First-principles data

Formula; Symmetry; Case; Theory; Remark; Result
pair of neutral Na and In atoms in vacuum; -; lowest-energy electronic solution found, vs. two non-interacting atoms; scalar-relativistic Hartree-Fock; not checked against measurements; "potential energy of interaction with the atoms 1.1 Å apart 63.19 eV; potential energy of interaction with the atoms 1.2 Å apart 41.01 eV; potential energy of interaction with the atoms 1.3 Å apart 27.27 eV; potential energy of interaction with the atoms 1.4 Å apart 18.64 eV; potential energy of interaction with the atoms 1.5 Å apart 13.09 eV; potential energy of interaction with the atoms 1.6 Å apart 9.410 eV"
intermediate in the aqueous cleavage of the Ge-Si bond of GeH2(SiH3)-SiH3 (a cluster model of SiGe) by HO2⁻ (keeping its O-O bond); -; "3 further explicit waters, etchant at 1 mol/L, direct path with no adduct; at this point: with the bond broken and a new group on the center"; B3LYP-D4/C-PCM; -; "Ge-Si bond distance (bond to the leaving group) 4.646 angstrom; germanium–oxygen distance in the new bond 1.868 angstrom; angle between the newly bound group and the leaving group at the reaction center 53 degrees"
gaseous RuI4⁻; -; sextet, anion of: ruthenium tetraiodide; r2SCAN-D4//ωB97X-D3(BJ); a ground state's spin is unsure; "E_el(quartet) − E_el(sextet) 0.28 eV; E_el(doublet) − E_el(sextet) 0.35 eV"
reaction 3 RhCp(CO)2(g) + 4 SiH3N(CH3)2(g) → Rh3Si4(s) + 3 CpH(g) + 4 CH3NCH2(g) + 6 CO(g) + 13/2 H2(g); -; -; RPBE//rev-vdW-DF2; this method missed its lab check, putting depositions too far uphill; "E_elec(products) − E_elec(reactants) 3.97 eV; free energy change of the reaction at 200 °C, 1 bar of each gas -4.75 eV; free energy change of the reaction at 300 °C, 1 bar of each gas -6.34 eV; free energy change of the reaction at 400 °C, 1 bar of each gas -7.93 eV"
the reaction cyclo[CH2CH2CH2CHCH]* → cyclo[CH2CH2CHCHCH]* + H* on Rh(211); -; -; rev-vdW-DF2; not checked against measurements; Δ_rE for separately adsorbed species -0.38 eV
the gas-phase dissociation CrOCl3⁺ → CrCl3⁺ + O; -; -; ωB97M-V//ωB97X-D3(BJ); "not checked against measurements; unsure, as CCSD(T) disagrees; the double hybrid and the other functionals disagree"; D(0 K) 3.65 eV
hydroxyl-covered monoclinic HfO₂(1̄11) with OH densities of 2.3 nm⁻² (terminal) and 2.3 nm⁻² (bridging); -; "Br atom (in Br3Hf; bonded to Hf) of reacted HfBr4 (split into Br3Hf (on Hf and O) and Br (on Hf)), adsorbate coverage of 0.76 per nm²"; r2SCAN on r2SCAN+rVV10 geometries; other products may be lower; "Bader charge on Br in the ground state -0.59 e; final-state partial charge on Br from Bader analysis, including the charge of the core hole 0.13 e; Bader electrons gained by the adsorbate upon core-hole creation (overestimates the charge transfer) 0.21"
reaction 2 NH2* → NH3* + NH* on N/Ti-terminated TiN(100); -; -; r2SCAN+rVV10//rev-vdW-DF2; "the same calculation in rev-vdW-DF2 missed its lab check; the top lies below the separated reactants or products"; reaction barrier referenced to the separately adsorbed reactants 0.40 eV
added Rh atom in a-Si₃N₄; -; for q = 0, averaged over cells with only the lowest-energy site of each counted; DFT-r2SCAN; "this method missed its lab check; a learned potential made the glass; the guest binds to a flaw of the glass in some cells"; shortest interatomic distance from Rh 2.10 angstrom
α-AlF₃(011̄2) with one extra AlF₃ formula unit; -; reaction Al* + 3 F* + pyridine(g) → AlF3(py)(g) (py = pyridine) at the added Al atom (originally bonded to 5 F), 1.92 nm² surface cell; ωB97M-V//r2SCAN+rVV10; not checked against measurements; ΔE_rxn per atom removed (overall reaction) 1.39 eV
2-atom Sn nucleus on a Cu(100) substrate; -; lowest-energy geometry found, no chemical reaction with the support; DFT-PBEsol; the same calculation in r2SCAN+rVV10 missed its lab check; "binding energy per atom relative to isolated adatoms (positive = bound) 0.07 eV; adatom detachment energy (one atom, final state an isolated adatom) 0.14 eV"
3-atom Cu cluster on Ru(0001), with a full layer of H in fcc hollows; -; no reaction with the surface; RPBE; the same calculation in r2SCAN+rVV10 missed its lab check; energy of the heaped or upright form less the flat-lying form 0.37 eV
amorphous oxide with a metal composition of In:Ga:Zn = 10:1:1; -; "O atom (of a hydroxyl; neighbours In at 2.08 Å (which has 5 O), In at 2.20 Å (6 O), In at 2.58 Å (7 O); H at 0.990 Å; 0.99 Å from the defect) at interstitial H (charge -1; as a hydroxyl; nearest metals In at 2.6 Å, In at 2.7 Å, In at 2.7 Å, In at 2.8 Å and In at 2.9 Å)"; LAK on r2SCAN geometries; "such values missed their lab check; a learned potential made the glass; it may ionize in a larger cell; metals trap two of the electrons, and in HSE06 such forms are almost never as stable as charge +1"; "oxygen-17 quadrupolar coupling C_Q -5.07 MHz; EFG asymmetry parameter η 0.61"
MgO; -; migration of the hydrogen interstitial, path: the lowest for long-range travel, charge +1; DFT-HSE06; "a rival form or path lies close; not checked against measurements"; "minimum eigenvalue of ΔP_ij = P_ij(saddle) − ⟨P_ij(ground state)⟩, averaged over orientations, P being the elastic dipole tensor (positive for expansion) -6.4 eV; intermediate principal component of the activation elastic dipole, saddle point minus orientation-averaged ground state (positive if it expands the crystal) -2.4 eV; largest eigenvalue of ΔP_ij = P_ij(saddle) − ⟨P_ij(ground state)⟩ averaged over orientations (positive for lattice expansion) 7.4 eV"
CoSi₂; Fm3̄m, no. 225; unsupported 0.51-nm-thick nanosheet with (111) faces, made, 5 atomic planes, both surfaces truncated at the Si plane 1.53 Å above the next Si plane, current in the [101̄] direction at 300 K; RPBE on rescaled r2SCAN geometries; not checked against measurements; "Sharvin conductance per unit width with E_F shifted by -0.2 eV 6.19 G₀/nm; Sharvin conductance per unit width with E_F shifted by -0.1 eV 5.88 G₀/nm; Sharvin conductance per unit width with E_F shifted by +0.1 eV 5.57 G₀/nm; Sharvin conductance per unit width with E_F shifted by +0.2 eV 5.55 G₀/nm"
reaction Al(CH3CH(CH2)CH3)(Cp)* → Al(Cp)* + CH3CH(CH2)CH3* on Al-terminated γ-TiAl(110); -; -; rev-vdW-DF2; this method puts whole depositions too far uphill; Δ_rE for separately adsorbed species 0.00 eV
amorphous-phase InGaZnO₄; -; metal atom (of those within 4 Å) whose 1s level changes most at an O vacancy (charge +2); r2SCAN ΔSCF; "not checked against measurements; a learned potential made the glass; without the cell's charged background, about 0.2 eV higher per unit of positive charge; some sites include a lasting rearrangement of the glass"; "avg. ΔBE(Ga 2p) (11 Ga sites, vs. mean Ga BE of the defect-free film) 0.49 eV; minimum Ga 2p core-level binding-energy shift over 11 Ga sites (relative to the Ga mean in the defect-free film) -0.11 eV; E_b(Ga 2p, highest of 11 Ga sites) − E_b(Ga 2p, defect-free film mean) 0.87 eV; avg. ΔBE(In 3d) (21 In sites, vs. mean In BE of the defect-free film) 0.41 eV; minimum In 3d core-level binding-energy shift over 21 In sites (relative to the In mean in the defect-free film) -0.17 eV; E_b(In 3d, highest of 21 In sites) − E_b(In 3d, defect-free film mean) 0.84 eV"
InGaZnO4 (R3m) with Ti on 11.1% of the Ga sites (1.4×10²¹ cm⁻³); -; crystal with Ga and Zn in separate layers, periodic array of neutral dopants, at the undoped r2SCAN lattice, no spin-orbit coupling; LAK on r2SCAN geometries; the same calculation in HSE06 missed its lab check; "cc component of the optical mass tensor for undoped host bands rigidly filled to the same electron density 0.518 mₑ; in-plane (⊥ c) electron optical mass for the rigid-band host at equal carrier concentration 0.444 mₑ"
pair of neutral N and Pt atoms in vacuum; -; lowest-energy electronic solution found, classical scattering integral over the repulsive part of the pair potential, energy as E_CM; scalar-relativistic MP2; not checked against measurements; "transport cross-section σ_tr at E = 100 eV 2.69 Å²; transport cross-section σ_tr at E = 300 eV 1.70 Å²; transport cross-section σ_tr at E = 1000 eV 0.896 Å²; transport cross-section σ_tr at E = 3000 eV 0.428 Å²"
the gas-phase dissociation MoF3Cl → MoF2Cl + F; -; -; CCSD(T)//ωB97X-D3(BJ); not checked against measurements; bond dissociation energy (BDE) at 0 K 4.51 eV
OH-terminated amorphous SiO₂ (4.1 OH nm⁻²); -; "surface O atom (bonded to H and Si, and to Mg of the adsorbate; 0.4 Å below the adsorbate-free surface's top heavy atom) beside the adsorbed product of the step O-H* + O-Mg(C5H5)* → (O)2Mg* + CpH (earlier: MgCp2 binds at O-H and loses Cp as CpH), adsorbate coverage of 0.69 per nm²"; r2SCAN on r2SCAN+rVV10 geometries; "one small patch, and a learned potential made the glass; the surface is metastable, as it has a lower form; the product may have lower forms"; "Bader charge on O in the ground state -1.45 e; final-state partial charge on O from Bader analysis, including the charge of the core hole -0.90 e"
gaseous Si(NH2)4; -; name: tetraaminosilane; PBE0-D3(BJ)//ωB97X-D3(BJ); not checked against measurements; "vertical IP 8.71 eV; adiabatic ionization energy (AIE) 8.21 eV"
InGaZnO4 (R3m) with Sn on 11.1% of the Ga sites (1.4×10²¹ cm⁻³); -; crystal with Ga and Zn in separate layers, periodic array of neutral dopants, at the undoped r2SCAN lattice, no spin-orbit coupling; TASK on r2SCAN geometries; not checked against measurements; E_F − E_C 1.177 eV
InSb; F-43m; antiphase boundary on (110), after sliding sideways from the ideal structure, under 2% tensile biaxial strain in the plane, repeated every 30 Å; DFT-r2SCAN; not checked against measurements; calculated bandgap of the fault-free crystal 0.156 eV
Si; -; cadmium substitutional (Cd_Si), charge -1, spin 1/2, about Cs symmetry, nucleus: Si with 3 Si at 2.32 to 2.35 Å and 1 Cd at 2.49 Å, 4.07 Å from the atom with the most spin, mean of 2 alike; PBEsol on HSE06 geometries; "sensitive to the k-mesh; the isotropic part lacks core polarization"; "²⁹Si isotropic hyperfine coupling constant -9.17 MHz; silicon-29 dipolar hyperfine coupling constant (A∥ − A_iso)/2 -5.04 MHz"
an isolated pair of neutral Li and Ni atoms; -; lowest electronic state found; scalar-relativistic r2SCAN; -; "energy gap between the two lowest electronic configurations found at 1.6 Å 0.53 eV; energy gap between the two lowest electronic configurations found at 1.8 Å 0.46 eV"
rutile TiO₂ supercell (8 formula units) containing 1 oxygen vacancy and 1 Mg substituting for Ti; -; fully strained (110) epilayer on SnO₂, lowest-energy configuration sampled, SG P1, axes as in ideal rutile, a ≤ b; DFT (LDA); "not checked against measurements; for one orientation of the dopants; the cell is polar, so this may be a frozen ferroelectric's response; undoped rutile TiO2 comes out much too soft; includes local shifts around the defects"; P_ionic from formal oxidation states 21.6 μC/cm²
the 180° domain wall on (010) in polar orthorhombic (Pca21) Hf0.750Zr0.250O2; -; with the tetragonal pattern kept and the polar layers in register, one random arrangement of 216 sites; HSE06 on r2SCAN+rVV10 geometries; not checked against measurements; "DW energy 338 mJ/m²; mean barrier for the wall to move one step, held flat (with oxygen staying in its cation tetrahedron) 59 mJ/m²"
adsorbed atomic O on GaN(101̄0) with all top Ga sites OH-terminated and all top N sites H-terminated (one per site); -; 1.01 adsorbates per nm²; RPBE-D3//r2SCAN+rVV10; "not checked against measurements; a bond of the surface opens"; "electronic adsorption energy ΔE_ads, exothermic negative -2.08 eV; binding energy relative to ½ O₂ (negative = more stable than ½ O₂) 0.81 eV"
gaseous CH3CH2CH3; -; -; PBE0-D3(BJ); -; "μ 0.09 D; HOMO level -9.11 eV; calculated HOMO-LUMO gap 9.02 eV; vibrational energy at 0 K 271.6 kJ mol⁻¹; molar entropy in the standard state at 298 K 268 J/(mol K)"
pair of neutral B and Hf atoms in vacuum; -; lowest state found, impact parameter b = 0, vs. E_cm; scalar-relativistic CCSD(T); "not checked against measurements; lacks spin-orbit coupling, which matters here; less sure, as one determinant describes the pair poorly"; "minimum interatomic separation R_min in a collision at 1 eV 1.556 angstrom; minimum interatomic separation R_min in a collision at 10 eV 1.278 angstrom"
reaction [Ti(H₃SiO₄)(OH)(H₂O)₄]²⁺ ⇌ [Ti(H₃SiO₄)(OH)₂(H₂O)₃]⁺ + H⁺ in aqueous solution; -; ligand, in any protonation state: silicate; r2SCAN-D4/SMD//B3LYP-D4 with 12 explicit outer waters; "the same calculation in ωB97M-V/SMD missed its lab check; the method's mean absolute error on like measurements is 2.6 log units"; acid ionization constant (pK_a) at 25 °C 0.7